DFT results

- La<sub>8</sub>SbP<sub>3</sub>Te<sub>4</sub> (R-3m, rhombohedral), neutral missing phosphorus atom, 32-atom cell, from the pure elements: r²SCAN+SOC (remark: doubtful: it includes the strain energy of another functional's geometry) defect formation energy 4.59 eV
- Sn<sub>2</sub>Pb<sub>6</sub>Se<sub>3</sub>Te<sub>5</sub> (Amm2, orthorhombic), neutral missing tellurium atom (site 4 of 4), 32-atom cell, from the pure elements: r2SCAN defect formation energy 2.17 eV
- Au<sub>3</sub>MnLa<sub>2</sub>Ge<sub>4</sub> (P-4m2, tetragonal), neutral germanium-on-gold antisite defect (4-fold site), 30-atom cell, from the pure elements: PBEsol defect formation energy 1.13 eV
- Fe4NiGa2 (R-3m), neutral C interstitial, 28-atom cell, from the pure elements: BLYP (remark: doubtful: it includes the strain energy of another functional's geometry) defect formation energy 1.73 eV
- VSe<sub>2</sub>H, neutral missing hydrogen atom in a sheet, 48-atom cell, from the pure elements: LDA (remark: doubtful: it includes the strain energy of another functional's geometry) defect formation energy 0.52 eV
- Ga<sub>5</sub>In<sub>2</sub>Sb<sub>7</sub> (P1, triclinic), neutral missing gallium atom (site 5 of 5), 28-atom cell, from the pure elements: PET-MAD-S 1.6 (machine-learned potential) defect formation energy 2.38 eV
- rock-salt InAs, neutral gold interstitial, 32-atom cell, As-rich: HSE06 (remark: doubtful: it includes the strain energy of another functional's geometry) defect formation energy -0.12 eV
- TiGeO<sub>4</sub> (P2<sub>1</sub>2<sub>1</sub>2, orthorhombic), neutral missing oxygen atom (next to 1 Ge and 2 Ti), 24-atom cell, from the pure elements: PBEsol defect formation energy 5.08 eV
- Ga<sub>4</sub>TeSe<sub>3</sub> (P2<sub>1</sub>/m, monoclinic), neutral gallium self-interstitial, 32-atom cell, from the pure elements: LDA (remark: doubtful: it includes the strain energy of another functional's geometry) defect formation energy 1.16 eV
- FeTa<sub>2</sub>B<sub>2</sub> (P4/mbm, tetragonal), neutral tantalum-on-iron antisite defect, 30-atom cell, from the pure elements: SevenNet-0 (machine-learned potential) defect formation energy 1.03 eV
- LiUBO5 (P21/c), neutral O vacancy (site 2 of 5), 32-atom cell, from the pure elements: MACE-MPA-0 (machine-learned potential) defect formation energy 3.74 eV
- MgLu2TiO6 (P21/c), neutral Li interstitial, 40-atom cell, from the pure elements: HSE06 (remark: doubtful: it includes the strain energy of another functional's geometry) defect formation energy 1.17 eV
- TiZr<sub>2</sub>GeO<sub>8</sub> (C2/m, monoclinic), neutral missing zirconium atom, 36-atom cell, from the pure elements: r2SCAN defect formation energy 16.48 eV
- Sc6P2S3O (P-1), neutral Sc vacancy (next to 3 P and 3 S), 36-atom cell, from the pure elements: PBEsol defect formation energy 3.02 eV
- Ag<sub>4</sub>Y<sub>3</sub>Ca (P4/mmm, tetragonal), neutral carbon interstitial, 32-atom cell, from the pure elements: SOGGA (remark: doubtful: it includes the strain energy of another functional's geometry) defect formation energy 0.77 eV
- HgLi<sub>2</sub>HF<sub>6</sub> (C2/m, monoclinic), neutral missing lithium atom, 30-atom cell, from the pure elements: vdW-DF2 (remark: doubtful: it includes the strain energy of another functional's geometry) defect formation energy 7.04 eV